DFT results

Q: What does r²SCAN give for ZnRh3Mg3 (space group Cmmm, #65)?
A: The ΔE_f is -0.4 eV/atom.

Task: estimate the HSE06 result for Au2RbSbSe4 (space group I222, #23).
Answer: calculated E_g^dir 1.27 eV, calculated E_g^SOC 1.24 eV and calculated minimum direct band gap with spin-orbit coupling 1.24 eV

Task: estimate the r²SCAN result for IrPt8 (space group I4/mmm).
Answer: C11 377 GPa, C12 209 GPa, C13 230 GPa, C33 340 GPa, C44 82.7 GPa and C66 59.1 GPa

Q: What does r²SCAN give for ZnPtIrTi (space group I-4m2, #119)?
A: The plasma energy ħω_p is 5.24 eV, the root-mean-square Fermi velocity is 6.92 ×10⁵ m/s, the ρ·λ is 12.8 ×10⁻¹⁶ Ω m², the lowest plasma frequency ω_p is 2.88 eV, the max. plasma freq. is 8.10 eV and the ρλ product along the best axis is 5.47 ×10⁻¹⁶ Ω m².